HSE06-D3(BJ)//r2SCAN+rVV10 predicts that the reaction O-Hf(NEtMe)3* + N2H4 → O-Hf(NEtMe)2(NHNH2)* + HNEtMe (co-reactant's ligand exchange; following O-H* + Hf(NEtMe)4 → O-Hf(NEtMe)3* + HNEtMe; the grafted Hf is bonded to one O and one OH of the surface) on α-cristobalite SiO2(101) with 4.9 single silanols per nm² (1.63 nm² cell) (remark: not checked against measurements; includes a rearrangement after desorption; other bonds change too) has a desorption energy of the gaseous product of -0.10 eV.
optB88-vdW//r2SCAN+rVV10 predicts that the reaction WCl5 → WCl4* + Cl* at a full inhibitor layer of acetic acid (bound by AcOH → C2H3O2* + ½ H2; 7.4 per nm²), less one molecule per cell, on bare W(110) (1.48 nm² cell) (remark: not checked against measurements; the adsorbed precursor is ionized, so this holds only at about one per cell; the inhibitors move aside, over an unknown barrier) has an ETS − EIS, with the adsorbed state as initial state (IS) of 2.06 eV.
PBEsol ΔSCF on r2SCAN geometries predicts that a C interstitial (Cᵢ) in monoclinic Ga₂O₃ (charge +4, atom: Ga with 6 O at 1.84 to 2.36 Å, 2.6 Å from the defect) (remark: such values missed their lab check, which had only other elements) has a Ga 2p XPS chemical shift vs. the equivalent site in the defect-free crystal of 2.21 eV and a Ga 2p BE shift referenced to the mean over Ga sites in the pristine host of 2.14 eV.
r²SCAN predicts that an In atom (bonded to 6 O; 2.52 Å from the defect) at an O vacancy holding two H (charge +2; as one H on metal and a hydroxyl; the missing O was bonded to 4 In; nearest metals In at 2.1 Å, In at 2.2 Å, In at 2.3 Å, In at 2.3 Å and In at 3.4 Å) in amorphous In-Ga-Zn-O (In:Ga:Zn = 10:1:1) (remark: not checked against measurements; a learned potential made the glass; without the cell's charged background, about 0.2 eV higher per unit of positive charge; with the core hole its sign may differ) has an initial-state ΔBE(In 1s) vs. the In mean in the defect-free film of -0.03 eV and an In 1s BE shift (initial state only, same atom, defective minus pristine) of 0.33 eV.
r²SCAN gives an O vacancy in a stack of amorphous SiO2 between TiN(001) electrodes with 1.7 more O per nm² (8.5 Å from the electrode's outer plane at interface 1, in the amorphous SiO2, at a site bonded to 2 Si, 8.6×10¹³ per cm²) (remark: one site in one model; not checked against measurements) a formation energy with the electron reservoir at the electrode Fermi level and O₂ molecules as the atomic reservoir of 5.50 eV, a ΔE for O scavenging from this site into an inner N site of the electrode, displaced N towards or into the interface (negative if favourable) of 3.62 eV, an O scavenging energy, site to pre-existing electrode N vacancy (negative if favorable) of 0.81 eV and a reaction energy for moving this site's oxygen atom to the nearer interface (negative = exothermic) of 1.55 eV.
CCSD(T)//ωB97X-D3(BJ) predicts that the gas-phase dissociative electron attachment e⁻ + RuO → Ru⁻ + O (remark: not checked against measurements; some of this molecule's thresholds have a large triples correction; an atom's spin-orbit lowering may be too small) has a thermochemical onset at 0 K of 3.81 eV.
RPBE predicts that the hcp Ru(0001) / D023 Al3Zr(114) junction (bottom-up sequence, lattice matching 28:3 (surface cells), largest strain 1.1%, in-plane rotation of close-packed rows 13° per successive crystal) (remark: the same calculation in r2SCAN missed its lab check; an idealized interface) has a work of adhesion between lower Ru and upper Al₃Zr of 3.26 J/m^2.
r²SCAN gives a Ga atom (bonded to 4 O at 1.80 to 1.87 Å) in amorphous In-Ga-O with In:Ga = 1:2 (defect-free, melt-quenched sample 2) (remark: such values missed their lab check; a learned potential made the glass) a ⁷¹Ga quadrupolar coupling constant C_Q of -12.0 MHz and an asymmetry parameter of the nuclear quadrupole interaction of 0.56.
ωB97M(2)//PBE0-D3(BJ) predicts that the gas-phase reaction ScMe3 + H2O → ScMe2(OH) + CH4 (remark: not checked against measurements; the reactants first form a complex; the barrier from the reactants' complex may be much higher) has a ΔH‡ (298 K), one step, relative to separated reactants of -94.0 kJ mol⁻¹.
r²SCAN gives Nb substituting for Ga (Nb_Ga) in CuAu-type InGaAs₂ (overall spin moment 1 μB when the defect charge is +1, 2 μB when it is 0) (remark: such values missed their lab check) a luminescence band width at 0 K for capture of a hole by the defect with charge 0 of 0.11 eV.
PBEsol on HSE06 geometries predicts that an O vacancy (charge 0; 0.6 Å into the amorphous SiO2 from the interface; nearest its centre are C at 1.3 Å, Si at 1.4 Å and O at 2.3 Å) in a stack of 4H-SiC(11-20) with an overlayer of SiO₂ (remark: atoms' shifts narrowly missed their lab check; one small model of the interface) has an initial-state Si 2p XPS shift produced by the defect at a single atomic site 3.5 Å from its center of -0.02 eV, an initial-state contribution to the defect-induced Si 2p binding-energy shift ΔEB, averaged over 2 atoms at a distance of 3.6 Å from the defect center of 0.01 eV, an initial-state C 1s XPS shift produced by the defect at a single atomic site 3.6 Å from its center of -0.11 eV and an initial-state O 1s XPS shift produced by the defect at a single atomic site 3.7 Å from its center of 0.06 eV.
r2SCAN+rVV10 predicts that the band of the bend of SiH bonded to three Si (4 modes per cell) at the reacting site before the step AsH3(g) → AsH2* + H* (at two bonded surface atoms (bare Si and bare Si)) on Si(110) surface with all other sites capped by H (cell covering 1.3 square nanometres) has a mean harmonic wavenumber weighted by IR intensity of 626 1/cm and a harmonic wavenumber with deuterium substituted for hydrogen of 468 1/cm.
LAK on r2SCAN geometries predicts that an In atom (neighbours O at 2.05, 2.06, 2.10 and 2.11 Å; H at 2.43 Å; nearest metal Zn at 3.18 Å; 2.43 Å from the defect) at interstitial H (charge 0; as H on metal; nearest metals Zn at 1.7 Å, In at 2.4 Å, Zn at 2.7 Å, Zn at 3.0 Å and Zn at 3.8 Å) in InGaZnO₄ (amorphous, low density, 5.53 g/cm³) (remark: a learned potential made the glass; the structure isn't a minimum in HSE06; this form is never the stable one in HSE06) has a l = 0 component of the spin population in the atom's PAW augmentation sphere of -0.005 electrons, a p-electron spin moment of the atom within its PAW sphere of -0.007 electrons and a net spin of d character in the atom's projector augmented-wave sphere of 0.000 electrons.
ωB97M-V//ωB97X-D3(BJ) predicts that gaseous Mo(C4H6)(CO) (name: (butadiene)(carbonyl)molybdenum) (remark: a ground state's spin is unsure) has a ΔE_relax (cation, neutral geometry → cation geometry) of -0.31 eV and an anion energy change on optimisation from the neutral molecule's geometry of -0.04 eV.
HSE06 predicts that a vacancy of Ge next to interstitial H in rutile GeO2 in P42/mnm (charge -2, spin 1/2, about Cs symmetry, nucleus: Ge with 6 O at 1.86 to 1.92 Å, 1.92 Å from the atom with the most spin) has a CQ(⁷³Ge) of 14.3 MHz, a nuclear quadrupole coupling asymmetry η of 0.45, a ∫(ρ↑ − ρ↓) dV over the atom's Voronoi cell of -0.008 electrons, a local s-channel spin population (PAW-sphere projection) of -0.004 electrons, an atomic p spin population ρp (PAW sphere) of -0.008 electrons and a d contribution to the site's PAW-sphere spin magnetisation of -0.001 electrons.
PBE0-D3(BJ)/SMD//B3LYP-D4 gives the reaction in water with reactants H₃PO₄ and Ga(OH)₂(SbH₂)(H₂O) and products P(O)(OH)₂(OGa(OH)₂(H₂O)) and SbH₃ (un-ionized molecules at 1 M in pure water, without explicit solvation) (remark: checked against only a few measurements) a reaction Gibbs energy ΔrG at 25 °C of -28.1 kJ mol⁻¹.